At the HSE06 level, Cr_i migration in bromellite (beryllia) (path: the lowest for long-range travel within one plane, charge +3) (remark: a rival form or path lies close; the supercell may bias an open shell's anisotropy; not checked against measurements) shows a lowest eigenvalue of the saddle-point elastic dipole tensor relative to the orientation-averaged ground state (positive for lattice expansion) of -8.9 eV, a middle eigenvalue of ΔP = P_saddle − ⟨P_ground state⟩, with ⟨ ⟩ the average over orientations (positive for lattice expansion) of 1.3 eV and a largest principal value of the saddle-point elastic dipole tensor relative to the orientationally averaged ground-state dipole tensor (positive for lattice expansion) of 4.2 eV.